Calculated properties

(OH + H)/Si0.5Ge0.5(100) (one Si–OH and one Ge–H per dimer, alternate sides of the row), etch step (*GeH)(*Si)2Si(OH) + HF(g) + HF(g) → (*GeH)(*Si)2SiF + HF(g) + H2O(g) (HF replacing OH, with a second HF as the proton's relay), initial d(Si–O) = 1.66 Å, d(Si–Si) = 2.35 and 2.36 Å, d(Si–Ge) = 2.47 Å at the reacting Si, 1.66 Å bond cleaved, 1.22 nm² supercell by r2SCAN+rVV10 (remark: one random arrangement of the alloy) => change in outward dipole moment per cell from the initial surface to the transition state -0.02 e Å, q_Hirshfeld(reacting Si, TS) 0.18 e, q_Hirshfeld(reacting O, TS) -0.14 e, change in outward dipole moment per cell after the reaction step and removal of any gaseous product, relative to the surface before the step -0.19 e Å
β-Si3N4(0001) slab capped with 6.0 NH2/nm² and 6.0 NH/nm², etch step (*N)2(*NH)SiCl + HCl(g) + H2O(g) → (*N)(*NH)SiCl2 + *NH + H2O(g) (HCl breaking the Si-N back bond (to *N), with H2O as the proton's relay), simulation cell of 1.50 nm² by r2SCAN+rVV10 => change in outward dipole moment per cell after the reaction step and removal of any gaseous product, relative to the surface before the step -0.32 e Å
hydroxylated α-Al2O3(0001) with 5.1 μ1-OH and 5.1 μ-OH per nm², etch step *Al + *OH + HCl(g) → *Al-Cl + H2O(g) (HCl turning OH into H2O), simulation cell of 1.37 nm² by r2SCAN+rVV10 => change in outward dipole moment per cell after the reaction step and removal of any gaseous product, relative to the surface before the step -0.18 e Å